- initially bare rutile TiO2(110), after replacing 5.2 O per nm² by S, surface unit cell of 1.15 nm²: r²SCAN+rVV10 (remark: from a provisional projection; sensitive to the slab's thickness) mean S-Ti ICOHP for added sulfur bonded to 3 Ti -3.17 eV, avg. S-Ti bond order from ICOBI, added S on 3 Ti 0.66